First-principles data

Task: estimate the r2SCAN molecular dynamics result for one impact of a neutral 25 eV H atom on Si(100)-(2×1), with one H on each dimer atom (incident along the normal, aimed at a point 0.1 Å from the highest Si atom, on a line that passes 0.58 Å from H 1.4 Å above the top and 0.10 Å from Si at the top, slab at 0 K, at the moment of the greatest force on the projectile) (remark: the pseudopotentials make the closest collision's repulsion too low; one trajectory, not a mean).
Answer: projectile–nearest Si distance 0.72 angstrom, projectile depth coordinate measured from the host's highest atom (positive into the solid) -0.66 angstrom and E_kin of the projectile 3.01 eV